Simulation summary

compound & space group & theory & result \\
\hline
Ti$_2$AlC MAX phase & - & PBEsol, at 300 K with vibrations & volume at 300 K with vibrations by PBEsol 13.75 Å³ per atom \\
CuHgTeI & R3m & DFT-HSE06 & computed least direct gap 0.95 eV \\
KPtTl & Pnma & PBEsol with the coupling to phonons & Sommerfeld coefficient γ 2.70 mJ/(mol K²) \\
Br$_{6}$CrMnRb$_{2}$ & I4/m & r2SCAN+U+rVV10 & density 4.22 g/cm³; energy above competing phases 18 meV/atom \\
RbKP$_3$ & Fmmm & r2SCAN+rVV10 & volume 29.7 Å³ per atom \\
Sc$_2$RuPt & Fm$\bar{3}$m & DFT-r2SCAN & formation energy -1.04 eV per atom \\
Mn$_4$Se$_3$S & R$\bar{3}$m & r2SCAN+rVV10 & volume 18.9 Å³ per atom \\
LiAcTi$_2$O$_6$ & R3 & DFT-r2SCAN & net magnetic moment 0.00 μB per atom \\
KLiMoO$_4$ & Cc & DFT-r2SCAN & net magnetic moment 0.00 μB per atom \\
Si$_2$ICl & P3m1 & r2SCAN+rVV10 & formation energy -0.49 eV per atom \\
PbGe$_3$S$_4$ & Pm & vdW-DF-cx & formation energy -0.38 eV per atom \\
CuSi$_4$P$_3$ & Amm2 & DFT-r2SCAN & density 3.03 g/cm³; cohesive energy 4.28 eV/atom; states at Fermi level 0.053 per eV per atom \\